DFT results

Crystal & Space group & Theory & CBM effective mass [mₑ] \\
\hline
orthorhombic Ba₃PtS₂ (barium platinum sulfide) & Immm, orthorhombic & r2SCAN+rVV10 & 0.80 \\
chalcomenite (CuSeO₃·2H₂O) & - & r2SCAN & 8.30 \\
CsNa2TcO4 & I-42m & r2SCAN & 2.80 \\
cubic Rb₂TlCrF₆ (rubidium thallium chromium fluoride) & Fm3̄m, cubic & r2SCAN+U & 11.00 \\